Y4Zr (I4/m, No. 87) by BEEF-vdW -> formation energy 0.09 eV/atom
Hf8Fe3Ni (P422) by optB88-vdW -> formation energy -0.27 eV/atom
ScBC (P63/mmc, No. 194) by RPA@r²SCAN -> formation energy -0.64 eV/atom
Cd4S2SeTe (I-42m, No. 121) by r²SCAN -> formation energy -0.72 eV/atom
NiNb (P21/m, No. 11) by BEEF-vdW -> formation energy -0.16 eV/atom; vs experiment: NiNb (phase not stated): formation enthalpy -45.2 kJ/mol, or -0.234 eV/atom
PdPtH6 (R-3, No. 148) by WC -> formation energy -0.02 eV/atom
Lu4Se5S (P-1, No. 2) by PET-MAD-S 1.6 (machine-learned potential) -> formation energy -2.11 eV/atom
LaTaNbCu2 (I-4m2, No. 119) by SCAN (remark: doubtful: it includes the strain energy of another functional's geometry) -> formation energy 0.17 eV/atom
ReAlSn (P4/nmm) by LAK (remark: doubtful: it includes the strain energy of another functional's geometry) -> formation energy 0.08 eV/atom
NaRbK2OI2 (I4mm, No. 107) by HSE06 -> formation energy -1.38 eV/atom
Hg4SeTe3 (Amm2, No. 38) by AM05 (remark: doubtful: it includes the strain energy of another functional's geometry) -> formation energy -0.19 eV/atom
CaHgF4 (P4/mmm, No. 123) by r²SCAN -> formation energy -2.93 eV/atom
AlAsO4 (I-4, No. 82) by PBEsol -> formation energy -1.95 eV/atom; vs experiment: AlAsO4 (P3121): formation enthalpy -1431.1 kJ/mol (298.15 K)
Pd5InGe (P4/mmm) by MACE-MPA-0 (machine-learned potential) -> formation energy -0.50 eV/atom
BaMgAgGe2 (I-4m2, No. 119) by PBEsol -> formation energy -0.47 eV/atom
K3CrMo2O6 (C2/m) by r²SCAN (remark: not the ground state; doubtful: the cell isn't fully relaxed) -> formation energy -1.83 eV/atom
Ag4SiGeS6 (Cm, No. 8) by PBEsol (remark: doubtful: it relaxed to a cell whose proportions differ from the given one's by over 8%) -> formation energy -0.29 eV/atom
FrNa2AsTe4 (I-42m) by PBEsol -> formation energy -0.45 eV/atom
Ti4IrCu3 (P4mm, No. 99) by LAK (remark: doubtful: it includes the strain energy of another functional's geometry) -> formation energy -0.27 eV/atom
InGaPSb (P2221, No. 17) by LDA -> formation energy -0.14 eV/atom
ZrRu2Zn (P4/mmm, No. 123) by HSE06 -> formation energy -0.42 eV/atom
Li6YLuAs4 (C2/m, No. 12) by r²SCAN -> formation energy -1.14 eV/atom
Cu2Pb3GeAs6 (P1, No. 1) by optB86b-vdW (remark: doubtful: it includes the strain energy of another functional's geometry) -> formation energy 0.12 eV/atom
Cr2NiAu3Pd2 (Fmmm) by r²SCAN -> formation energy -0.07 eV/atom